With PET-OMat-S (machine-learned potential), we obtain for tetragonal Cu2ZrPd in P4/mmm an average volume per atom of 15.4 Å³/atom.
With GGA-PBEsol, we obtain for the neutral H interstitial (H(i)) in orthorhombic TiVO4 in Cmmm (supercell of 24 atoms) a density of states within about 0.4 eV of the Fermi energy of 0.407 states/eV per atom, a spin polarisation near the Fermi level of 88.09 %, a total spin moment ms of the cell of 4.998 μ_B and a max. atomic spin moment ms of 1.116 μ_B.
With GGA-PBE, we obtain for the (100) surface of GeSiO4 in Pmn21 (4.2 Å film) a computed Eg^dir of 0.328 eV.
With GGA-PBE, we obtain for a sheet of Sn2ZrPtS8 (remark: doubtful: it includes the strain energy of another functional's geometry) an alloy formation energy referenced to the corresponding SnPtS4 and SnZrS4 sheets of 29.94 meV/atom.
With GGA-PBE, we obtain for the (001) facet of orthorhombic MoGe2 in Pnma (8.5 Å thick film) a work function of 3.78 eV.
Calculations on the (100) facet of orthorhombic ordered Sn0.5Ge0.5O2 in Cmmm (12.9 Å thick film) with PBE+D3 yield an E_vac − E_VBM of 7.93 eV.
Calculations on the (11-20) surface of Cu3Zn in R-3m (7.6 Å film) with GGA-PBE yield a density of states within about 0.2 eV of the Fermi energy of 0.294 states/eV per atom.
Calculations on La substituting for Ba in BaH2 in Pnma (1 in 8) with r²SCAN yield a length of lattice vector a of 6.673 Å, a b lattice parameter of 4.093 Å, a lattice constant c of 7.771 Å, an average distance from the dopant site to its 9 nearest neighbors of 2.520 Å and a volumetric strain based on volume per atom of -4.024 %.